First-principles data

Calculations on ordered Sn0.75Ge0.25O2 (P2) (+2% [010] uniaxial strain, lateral dimensions fixed) with GGA-PBEsol yield a mean distance to the nearest neighbour of 1.976 Å, a shortest distance from O to its first shell of neighbours of 1.900 Å and a longest distance from O to its first shell of neighbours of 2.182 Å.
Calculations on ordered CeTe0.5S0.5 (P4/mmm) (+1% biaxial strain in (100), no Poisson relaxation) with GGA-PBEsol yield a mean distance to the nearest neighbour of 2.994 Å, a shortest distance from S to its first shell of neighbours of 2.994 Å and a longest distance from S to its first shell of neighbours of 3.013 Å.
With GGA-PBE, we obtain for Sr2HfTiO6 (P4/mmm) (on the lattice of Sr2HfZrO6) a mean distance to the nearest neighbour of 2.226 Å and a mean distance from the Ti site to its 6 nearest neighbours of 2.045 Å.
With GGA-PBE, we obtain for W2MoCrN4 (P3m1) (+2% biaxial strain in the (10-10) plane, other dimensions held) (remark: doubtful) a mean distance to the nearest neighbour of 2.144 Å, a shortest distance from Cr to its first shell of neighbours of 2.063 Å and a longest distance from Cr to its first shell of neighbours of 2.209 Å.
With rev-vdW-DF2, we obtain for W2SSe3 (P3m1) (-3.6% biaxial strain in the (0001) plane, other dimensions held) a mean distance to the nearest neighbour of 2.482 Å, a shortest distance from W to its first shell of neighbours of 2.404 Å and a longest distance from W to its first shell of neighbours of 2.526 Å.
With GGA-PBE, we obtain for Pt2GeSi (P21/m) (+1.12% shear strain between [010] and [001]) a mean distance to the nearest neighbour of 2.457 Å, a shortest distance from Ge to its first shell of neighbours of 2.543 Å and a longest distance from Ge to its first shell of neighbours of 3.020 Å.
With GGA-PBE, we obtain for InGa3PAs3 (Pmm2) (+3% [010] uniaxial strain, lateral dimensions fixed) a mean distance to the nearest neighbour of 2.494 Å, a shortest distance from In to its first shell of neighbours of 2.577 Å and a longest distance from In to its first shell of neighbours of 2.683 Å.
With GGA-PBEsol, we obtain for Li2ZnTiH8 (P-1) (+3% uniaxial strain along [001], other dimensions held) a mean distance to the nearest neighbour of 1.751 Å, a shortest distance from H to its first shell of neighbours of 1.571 Å and a longest distance from H to its first shell of neighbours of 2.291 Å.
Calculations on Zr3CN2 (C2/m) (+5.4% shear strain between [001] and [010]) with GGA-PBE yield a mean distance to the nearest neighbour of 2.274 Å, a shortest distance from Zr to its first shell of neighbours of 2.257 Å and a longest distance from Zr to its first shell of neighbours of 2.397 Å.
Calculations on ordered MgS0.875Se0.125 (P3m1) (+1% [1-100] uniaxial strain, lateral dimensions fixed) with GGA-PBE yield a mean distance to the nearest neighbour of 2.477 Å, a shortest distance from Mg to its first shell of neighbours of 2.466 Å and a longest distance from Mg to its first shell of neighbours of 2.602 Å.
Calculations on CaZn2P2 (P-3m1) (+1.5% biaxial strain in (11-20), no Poisson relaxation) with GGA-PBEsol yield a mean distance to the nearest neighbour of 2.522 Å, a shortest distance from Zn to its first shell of neighbours of 2.421 Å and a longest distance from Zn to its first shell of neighbours of 2.525 Å.
Calculations on SrSnO3 (strontium stannate) (I4/mcm) (using the SrTiO3 cell parameters) with GGA-PBEsol yield a mean distance to the nearest neighbour of 2.071 Å and a mean distance from the Sn site to its 6 nearest neighbours of 1.981 Å.
Calculations on Sn4Ge2SeTe5 (P3m1) (+3% biaxial strain in the (0001) plane, other dimensions held) with GGA-PBE yield a mean distance to the nearest neighbour of 3.010 Å, a shortest distance from Sn to its first shell of neighbours of 2.933 Å and a longest distance from Sn to its first shell of neighbours of 3.458 Å.
Calculations on orthorhombic NiGe (Pnma) (+3% shear strain between [001] and [100]) with GGA-PBEsol yield a mean distance to the nearest neighbour of 2.324 Å, a shortest distance from Ge to its first shell of neighbours of 2.301 Å and a longest distance from Ge to its first shell of neighbours of 2.522 Å.
With GGA-PBE, we obtain for VNbS4 (Cmmm) (+3% biaxial strain in (001), no Poisson relaxation) a mean distance to the nearest neighbour of 2.398 Å, a shortest distance from Nb to its first shell of neighbours of 2.432 Å and a longest distance from Nb to its first shell of neighbours of 2.592 Å.
Calculations on spinel magnesium gallate (Fd-3m) (-3% biaxial strain in (001), no Poisson relaxation) with GGA-PBEsol yield a mean distance to the nearest neighbour of 1.933 Å, a shortest distance from O to its first shell of neighbours of 1.922 Å and a longest distance from O to its first shell of neighbours of 1.983 Å.